crystal, symmetry, system, theory, work function [eV]
Cu₈GaAl₂(100) surface, "P1̄, triclinic", 3.5 Å film, DFT-HSE06, 4.24
Zr3PtCu2Al3, P-62m, "(10-10) surface, 11.4 Å film", DFT-HSE06, 3.24
Sc₅RuAl₄(110) surface, "P4/mmm, tetragonal", 9.3 Å film, optPBE-vdW, 3.88
LaScRhSi2, I-4m2, "(100) surface, 4.2 Å film", TASK, 1.91